- CrGeMnO6 in No. 30: r2SCAN+U net spin moment 0.00 Bohr magnetons per atom
- F6KTc in No. 148: r2SCAN+rVV10 (remark: the magnetic order is undecided) net spin moment 0.25 Bohr magnetons per atom
- Li3NiF5 in R3m: r2SCAN+U net spin moment 0.00 Bohr magnetons per atom
- NaLa2IrO6 in P21/c: r²SCAN net spin moment 0.00 Bohr magnetons per atom
- CdCl2OPb in No. 14: r²SCAN net spin moment 0.00 Bohr magnetons per atom
- I3La3Os in No. 11: PBE net spin moment 0.00 Bohr magnetons per atom
- Rb2AuF4 in P21/c: PBE net spin moment 0.14 Bohr magnetons per atom
- MgN2Ti in No. 166: r2SCAN+rVV10 net spin moment 0.00 Bohr magnetons per atom
- GaZr in No. 141: r²SCAN net spin moment 0.00 Bohr magnetons per atom
- Cu2PdPt in No. 225: r²SCAN net spin moment 0.00 Bohr magnetons per atom
- U3BC3 in Cmcm: r²SCAN net spin moment 0.00 Bohr magnetons per atom
- Y2Mn3Ru in R-3m: r²SCAN (remark: the magnetic order is undecided) net spin moment 0.00 Bohr magnetons per atom